Simulation summary

Task: estimate the PBE result for a sheet of ferrous selenide (uniaxially strained by -1% along a shortest lattice vector) (remark: doubtful).
Answer: N(E) within ~0.2 eV of E_F 0.726 states/eV per atom, total energy per atom referenced to zero strain 0.540 meV per atom and uniaxial membrane stress (negative in compression) -0.498 N/m

Task: estimate the PBEsol result for Fe₄CoNi (#38).
Answer: N(E) within ~0.2 eV of E_F 0.955 states/eV per atom, spin polarization ratio near the Fermi energy -65.53 % and maximum spin magnetic moment on a single atom 2.711 Bohr magnetons

Q: What does LDA give for MgCoO2 (P4/mmm)?
A: The N(E) within ~0.2 eV of E_F is 0.756 states/eV per atom, the ⟨v_F⟩ is 2.571 10⁵ m/s, the spin polarization ratio near the Fermi energy is -74.97 % and the maximum spin magnetic moment on a single atom is 1.322 Bohr magnetons.

Q: What does r2SCAN+D3(BJ)-ATM give for WNbS₂Se₂ (#156)?
A: The N(E) within ~0.2 eV of E_F is 0.444 states/eV per atom.

Q: What does r2SCAN give for ThIr (#63)?
A: The N(E) within ~0.2 eV of E_F is 0.557 states/eV per atom, the ⟨v_F⟩ is 6.491 10⁵ m/s, the Voigt–Reuss–Hill shear modulus is 22.38 GPa, the VRH Young's modulus is 63.73 GPa, the Poisson's ratio (Hill) is 0.424 and the longitudinal sound speed in the polycrystalline material is 3.358 km/s.

Task: estimate the PBEsol result for C15 LaNi₂ ((001) in-plane biaxial strain of -4.5%).
Answer: N(E) within ~0.2 eV of E_F 0.587 states/eV per atom, total energy per atom referenced to zero strain 30.97 meV per atom and mean in-plane normal stress in the tension-positive convention -7.633 GPa

Task: estimate the LDA result for ZrMoCSn (#25).
Answer: N(E) within ~0.2 eV of E_F 0.896 states/eV per atom and ⟨v_F⟩ 3.036 10⁵ m/s

Q: What does r2SCAN+rVV10 give for Ca₂Zr₂Se₃Te₃ (#38) (in the Pb₂Zr₂Se₃Te₃ lattice)?
A: The N(E) within ~0.2 eV of E_F is 0.179 states/eV per atom.

Q: What does r2SCAN give for palladium ([111] axis strained uniaxially by +0.5%)?
A: The N(E) within ~0.2 eV of E_F is 2.078 states/eV per atom, the ⟨v_F⟩ is 2.874 10⁵ m/s, the total energy per atom referenced to zero strain is 0.179 meV per atom and the σ_uniaxial (tensile > 0) is 0.818 GPa.

Task: estimate the RPBE result for SnGe (R3m) (+1% biaxial strain in the (0001) plane).
Answer: N(E) within ~0.2 eV of E_F 0.156 states/eV per atom

Q: What does PBE give for In₂BAs₃ (#156)?
A: The N(E) within ~0.2 eV of E_F is 0.071 states/eV per atom, the Voigt–Reuss–Hill shear modulus is 24.45 GPa, the VRH Young's modulus is 64.27 GPa, the C11 is 78.88 GPa, the C12 is 45.34 GPa and the C13 is 35.15 GPa.

Task: estimate the PBE result for SrAgNiAs₂ (#119) ((001) plane strained biaxially by +2%, remaining dimensions unchanged).
Answer: N(E) within ~0.2 eV of E_F 0.387 states/eV per atom

Task: estimate the LDA result for MoPtSe₄ (#10).
Answer: N(E) within ~0.2 eV of E_F 0.642 states/eV per atom

Q: What does PBE give for InB₂P₃ (#156) (8 GPa)?
A: The N(E) within ~0.2 eV of E_F is 0.192 states/eV per atom.

Task: estimate the LDA result for Ge2V2Te5 (P-3m1).
Answer: N(E) within ~0.2 eV of E_F 0.865 states/eV per atom, spin polarization ratio near the Fermi energy 95.26 % and maximum spin magnetic moment on a single atom 2.562 Bohr magnetons

Task: estimate the PBE result for VPt₂Se₄Te₂ (#164) ((0001) in-plane biaxial strain of -2%).
Answer: N(E) within ~0.2 eV of E_F 0.449 states/eV per atom, spin polarization ratio near the Fermi energy 64.51 % and maximum spin magnetic moment on a single atom 1.975 Bohr magnetons